Task: estimate the HSE06 result for BaPtH4 (P4/m).
Answer: computed E_gap 1.2 eV

Task: estimate the r²SCAN result for ScRu2Si2 (#139).
Answer: pressure coefficient of the highest zone-center phonon frequency 6.24 cm⁻¹ per GPa, Grüneisen constant of the highest-wavenumber vibration at the Brillouin zone centre 2.35, Raman pressure coefficient ∂ω/∂p (highest-frequency Raman line) 6.24 cm⁻¹ per GPa, minimum Grüneisen parameter of zone-center modes above 50 cm⁻¹ 0.62, hydrostatic bulk modulus 174 GPa and frequency of the highest optical mode at q = 0 neglecting LO–TO splitting 462 cm^-1

Task: estimate the Boltzmann equation in PET-MAD, on a structure that the potential relaxed and DFT didn't result for SrCo2O4 (#11) (temperature: 300).
Answer: mean lattice thermal conductivity κL at 300 K (BTE, machine learning potential) 21.11 W/(m K), largest eigenvalue of the κl tensor at 300 K (MLIP + BTE) 27.82 W/(m K), phonon thermal conductivity κph in the direction where it is lowest, from the Boltzmann equation with an ML potential at 300 K 9.75 W/(m K), κL anisotropy (max/min) at 300 K from the phonon BTE with an ML potential 2.85, MLIP-BTE average κ_lat at 300 K with no isotope scattering 21.19 W/(m K) and MLIP-BTE average phonon linewidth normalized by frequency at 300 K 0.7 %

Task: estimate the r²SCAN+rVV10 result for NaLiZnBr4 (#7).
Answer: volumetric mass density 3.32 g/cm^3, formation energy with respect to competing phases 43 meV atom⁻¹ and cohesive energy Ec 2.88 eV per atom

Task: estimate the r²SCAN result for monoclinic MgWO4.
Answer: m*_DOS,e 2.77 m0, lightest principal electron mass 1.93 m0, m*e along the heaviest axis 5.77 m0, vertical energy gap from the conduction band edge to the next band up 0.57 eV, hole density-of-states effective mass 7.27 m0 and smallest principal effective mass of holes 2.26 m0

Q: What does PBEsol, from the optical spectrum give for ScAl2B6 (#191) (wavelength: 555, thickness: 10)?
A: The plasma frequency of the Drude term is 5.76 eV.

Task: estimate the PBE result for NaIn2Pb (P4/mmm).
Answer: total magnetic moment per atom 0.0 μB/atom

Task: estimate the r²SCAN result for TiCu2 (#63).
Answer: volumetric mass density 7.38 g/cm^3, formation energy with respect to competing phases -9 meV atom⁻¹, cohesive energy Ec 4.29 eV per atom and DOS at EF 0.30 per eV per atom

Q: What does r²SCAN give for Na2As2SeS3 (#1)?
A: The volume per atom is 24 Å³ per atom.

Task: estimate the r²SCAN+D4 result for MoO3·H2O (#5).
Answer: volume per atom 11 Å³ per atom

Q: What does r²SCAN+rVV10 give for Rb2NaSbCl6 (I4/m)?
A: The E_form is -1.8 eV per atom.

Task: estimate the r²SCAN result for YZrSb (I4/mmm).
Answer: E_form -0.9 eV per atom